First-principles data

According to r2SCAN+rVV10, the Pm-3m CsCl (100)/I4/mmm Ba4As2O (001) interface has a work of separation of 0.254 J/m², a shortest distance across of 3.18 Å and an interface dipole of 0.288 eV. According to r2SCAN+rVV10, P63/mmc Pt2Si3(0001) on P-62m Pd2Si(10-10), fit 2 has a work of separation of 2.76 J/m², a shortest distance across of 2.36 Å and a contact potential of -0.410 eV. At the r2SCAN+rVV10 level, the P4_2/mnm SnO2 (100)/R-3m KErS2 (10-11) interface shows a work of separation of 0.678 J/m², a shortest distance across of 2.29 Å and an interface dipole of 2.57 eV. At the r2SCAN+rVV10 level, the Fm-3m TiN (100)/F-43m ZnTe (100) interface (remark: this method failed a lab check: work of separation) shows a work of separation of 0.904 J/m². According to r2SCAN+rVV10, the I4/mmm In (101)/Fm-3m YH2 (111) interface has a work of separation of 1.24 J/m², a shortest distance across of 2.81 Å and a contact potential of 1.05 eV. According to r2SCAN+rVV10, the Im-3m Li (110)/Fd-3m LaNi2 (110) interface has a work of separation of 1.57 J/m², a shortest distance across of 2.42 Å and a contact potential of 0.579 eV. According to r2SCAN+rVV10, P41212 Ti5Si4(001) on P21/c ZrO2(11-1) (remark: this method failed a lab check: work of separation) has a work of separation of 1.70 J/m². At the r2SCAN+rVV10 level, the Fm-3m NaH (100)/P-3m1 BaMg2Bi2 (0001) interface, coincidence cell 2 shows a work of separation of 0.501 J/m², a shortest distance across of 1.98 Å and an interface dipole of -1.41 eV. At the r2SCAN+rVV10 level, Cmcm ScGe(001) on I4/mmm Ba3In2O6(001) (remark: this method failed a lab check: work of separation) shows a work of separation of 1.40 J/m². At the r2SCAN+rVV10 level, Cmcm CrB(010) on P21/m ZrTe3(001) shows a work of separation of 1.87 J/m², a shortest distance across of 2.62 Å and a contact potential of -0.750 eV. At the r2SCAN+rVV10 level, the F-43m GaAs (111)A/R-3m Bi2Se3 (0001) interface, coincidence cell 2 shows a work of separation of 0.435 J/m², a shortest distance across of 2.79 Å and an interface dipole of -0.0798 eV. At the r2SCAN+rVV10 level, the I4/mcm CuAl2 (110)/P6_3/mmc Pm (0001) interface shows a work of separation of 2.63 J/m², a shortest distance across of 2.94 Å and a contact potential of 1.15 eV.